| Formula | Space group | Case | Method | Remark | Result |
|---|---|---|---|---|---|
| WNi3 | P63/mmc | - | SevenNet-l3i5 (machine-learned potential) | - | lowest zone-centre optic mode frequency (negative when imaginary) 64.53 1/cm |
| CaCl$_{6}$Zr | Fm$\bar{3}$m | - | r2SCAN | - | lowest zone-centre optic mode frequency (negative when imaginary) -38.39 1/cm |
| Ta4Si2CN | P-3m1 | - | HSE06 | - | theoretical bandgap 0.00 eV |
| AsP$_{3}$Se$_{2}$Te$_{2}$Zr$_{4}$ | P1 | - | HSE06 | - | E$_{f}$ -1.14 eV/atom |
| AuNiPdTi | I$\bar{4}$m2 | - | PBEsol+SOC | - | N(E) within ~0.2 eV of E$_{F}$ 0.419 states/eV per atom |
| ordered HgSe$_{0.5}$S$_{0.5}$ | P1 | - | r2SCAN | doubtful: it includes the strain energy of another functional's geometry | enthalpy of mixing ΔH$_{mix}$ from the P3221 end members HgSe and HgS 4.865 meV atom⁻¹ |
| YCd2AsO6 | R3 | - | LDA | - | theoretical bandgap 1.97 eV |
| As$_{2}$CoLaNi | I$\bar{4}$m2 | uniaxial [001] strain of -3%, laterally clamped | r2SCAN | doubtful: it relaxed to a cell whose proportions differ from the given one's by over 8%; without LO-TO splitting | top zone-centre optical mode 259 1/cm |
| K2SiH6 | Fm-3m | - | HSE06 | - | lowest zone-centre optic mode frequency (negative when imaginary) 121.1 1/cm |
| Mg2Zn2SSe3 | P3m1 | +1% uniaxial strain along [11-20] | HSE06 | - | theoretical E$_{g}$^dir 2.655 eV |
| CrHf$_{2}$N$_{3}$ | Immm | - | MACE-MPA-0 (machine-learned potential) | - | Hill-averaged shear modulus G$_{H}$ 95.45 GPa; Hill Young's modulus E$_{H}$ 249.7 GPa; polycrystalline Poisson's ratio ν (Hill average) 0.308; longitudinal wave speed c$_{L}$ in a polycrystal 5.451 km/s; aggregate shear-wave velocity V$_{S}$ 2.870 km/s; Debye temperature from elastic wave velocities 432.6 K |
| Fe$_{2}$OsP$_{8}$Ru | C2/m | - | GLLB-SC | - | theoretical E$_{g}$^dir 0.712 eV |
| Be4Zn4S7Se | P3m1 | - | PET-OMat-S+D3(BJ) (machine-learned potential) | - | average volume per atom 17.0 Å^3/atom |
| Au$_{3}$F$_{7}$Si | Cm | at the lattice parameters of Ag$_{3}$SiF$_{7}$ | PBEsol | - | N(E) within ~0.4 eV of E$_{F}$ 0.243 states/eV per atom |
| CHf$_{3}$N$_{2}$V | I4mm | - | PBEsol | - | bulk resistivity at room temperature 66.9 μΩ-cm |
| Ag$_{2}$Cl$_{6}$GeSr | R3 | - | WC | - | CBM effective mass 1.22 m_e |